Simulation summary

O vacancy with added H near the amorphous SiO₂/amorphous InGaZnO₄ interface, 3.1 Å into the a-InGaZnO₄ from interface 2 | HSE (remark: one site in one model; a lower structure may be missing; the passivant doesn't stay bonded at the defect; an unsure charge correction; its depth differs with its charge; not checked against measurements) | binding energy (positive if bound) relative to interstitial H 6.0 Å into the amorphous InGaZnO4 (Fermi level at the VBM of amorphous InGaZnO4) -0.32 eV | binding energy (positive if bound) relative to interstitial H 6.0 Å into the amorphous InGaZnO4 (Fermi level at mid-gap of amorphous InGaZnO4) -0.32 eV